Simulation summary

Formula, System, Theory, Remark, "Ir 4f7/2 binding energy (referenced to the Fermi level, calibrated to one measured line) [eV]", Ir 4f7/2 core-level shift with respect to the substrate line [eV], ΔBE_initial(Ir 4f7/2) vs. substrate peak [eV], Final-state component of the Ir 4f7/2 CLS (referenced to the substrate line) [eV]
bare Ir(111), "surface Ir atom (bonded to 9 Ir, and to 2 C of the adsorbate; 0.2 Å above the adsorbate-free surface's top heavy atom; one of 2 alike) beside the adsorbed product of the step RuCp2 → Ru(C5H5)* + C5H5*, coverage 0.98 per nm²", r2SCAN ΔSCF on r2SCAN+rVV10 geometries, "its lab check passed, but had no case like this; the product may have lower forms", 60.65, -0.15, -0.36, 0.21